AlSb (F-43m), Sb vacancy | DD-RSH-CAM (remark: further charges may be stable) | (-3/-1) CTL above the VBM: 1.23 eV | (-3/-1) CTL below the CBM: 0.57 eV
ZrPtGe (#62), (2 1 0) surface, Ge-terminated, with Zr beneath | r²SCAN | surface formation energy: 1.55 J/m²
PtIn₆Ge₂O₉ (#225), O self-interstitial | HSE06 | (+2/+3) CTL above the VBM: 0.14 eV | (+2/+3) CTL below the CBM: 2.40 eV | (+1/+2) CTL above the VBM: 0.78 eV | (+1/+2) CTL below the CBM: 1.77 eV | (0/+1) CTL above the VBM: 0.85 eV | (0/+1) CTL below the CBM: 1.70 eV
K₂Sn₂O₃ (#199), (1 0 0) surface, K₄O₂-terminated, with O beneath, from the bulk band edges | r²SCAN (remark: The ionisation energy lies outside the usual range, so it may be wrong) | IP: 1.53 eV